Computed values

We ran rev-vdW-DF2 on Br substituting for S in AgSO4 in P-1 (1 in 6) (remark: doubtful: it includes the strain energy of another functional's geometry) and found that its energy of substitution is 8.02 eV.
When Ba substituting for Sr (14-fold site) in Sr3Pd in Cmcm (1 in 18) is calculated with r²SCAN+SOC (remark: doubtful: it includes the strain energy of another functional's geometry), the energy of substitution is 0.05 eV.
When Ni_Cu in CsCu4S3 in P4/mmm (1 in every 16 substituted) is calculated with HSE06, the energy of substitution is -0.74 eV.
When Sr_La (3-fold site) in La5Pt2Sn in Fmmm (1 in every 20 substituted) is calculated with HSE06 (remark: doubtful: it includes the strain energy of another functional's geometry), the energy of substitution is 0.48 eV.
We ran r²SCAN on Cd substituting for Al in Hf3AlN in Cmcm (1 in 6) and found that its energy of substitution is 1.12 eV.
When Te_Bi in RbMgBi in P4/nmm (1 in every 8 substituted) is calculated with r²SCAN, the energy of substitution is -0.16 eV.
When vanadium incorporated on the Cr sublattice in CrCuAl2 in P4/mmm (1 in every 8 substituted) is calculated with HSE06 (remark: doubtful), the energy of substitution is -0.75 eV.
When P_Te in Sc6RuTe2 in P31m (1 in every 6 substituted) is calculated with optPBE-vdW (remark: doubtful: it includes the strain energy of another functional's geometry), the energy of substitution is -0.49 eV.
We ran PBEsol on Y_La (next to 2 As, 1 Sb and 3 Te) in La6Sb2AsTe3 in P-1 (1 in every 18 substituted) and found that its energy of substitution is 0.37 eV.
When Al_Rh in Rh3Bi2S2 in R-3m (1 in every 12 substituted) is calculated with PBEsol, the energy of substitution is 0.28 eV.
We ran PBEsol on Te_I (next to 4 K and 2 Na) in K3Na2I5 in Immm (1 in every 15 substituted) and found that its energy of substitution is 2.71 eV.
We ran HSE06 on Ga_Zn in ZnIr2Te4 in I41/amd (1 in every 4 substituted) (remark: doubtful: it includes the strain energy of another functional's geometry) and found that its energy of substitution is 0.91 eV.